PET-MAD-S 1.6 (machine-learned potential) run on Mg4Ra2Se3S3 (C2) finished: S-wave velocity of the polycrystalline material = 2.477 km s⁻¹, Debye characteristic temperature from elastic data = 277.2 K
evGW@r2SCAN run on PbCa2SrSe4 (P2/m) finished: calculated E_gap = 3.48 eV
PET-OMat-S (machine-learned potential) run on Ti2Cu5Pd (I4/mmm) finished: formation energy from the elements = -0.01 eV/atom
sX-LDA run on H (P63/mmc), at 2 GPa finished: calculated E_gap = 7.62 eV; vs measured: H2 (solid, P63/mmc) at ambient pressure: optical gap = 11.1 eV (solid hydrogen, absorption edge, approximate)
PBEsol run on PtFeO3 (R-3) (remark: not the ground state) finished: D(E) averaged from about 0.2 eV below to about 0.2 eV above E_F = 0.895 states/eV per atom, highest spin moment of any atom = 3.452 Bohr magnetons
r2SCAN run on LiAu3Y4 (P4/mmm), +2.4% biaxial strain in the (001) plane finished: ε_⊥ (normal to the (001) plane) = -2.022 %
PBEsol run on Sn6Si3Ge (R3m), -0.5% uniaxial strain along [11-20] finished: frequency of the lowest Γ-point optical mode (negative values denote imaginary frequencies) = 29.15 cm^-1
r2SCAN run on BaLaS2F (P4/nmm), +1% biaxial strain in the (100) plane finished: average volume per atom = 26.5 Å^3/atom
r2SCAN+D3(BJ) run on Zr2SSe2Te (Cm) finished: average volume per atom = 26.7 Å^3/atom
LDA run on AgCu2Pt (Ama2) (remark: doubtful: it includes the strain energy of another functional's geometry) finished: formation energy from the elements = 0.02 eV/atom
r2SCAN run on Pb2MgSSe2 (Cmc21) finished: average volume per atom = 27.6 Å^3/atom
PBEsol run on Ag4RuCuSc4 (Cmmm) (remark: doubtful: the cell and its end members may not have kept one structure) finished: energy relative to the composition-weighted average of Sc2RuAg2 and Sc2CuAg2 in their I4/mmm forms = 5.025 meV atom⁻¹
MACE-MPA-0 (machine-learned potential) run on ZrLiSe2 (P-3m1) finished: frequency of the lowest Γ-point optical mode (negative values denote imaginary frequencies) = 128.1 cm^-1
PET-OMAD-S (machine-learned potential) run on W2VCN2 (Amm2) finished: frequency of the lowest Γ-point optical mode (negative values denote imaginary frequencies) = 123.8 cm^-1
r2SCAN run on La3PS2 (Immm) finished: frequency of the lowest Γ-point optical mode (negative values denote imaginary frequencies) = 95.62 cm^-1
RS-DDH+SOC run on AlNaFr2F6 (Fm-3m) finished: calculated lowest direct bandgap = 9.914 eV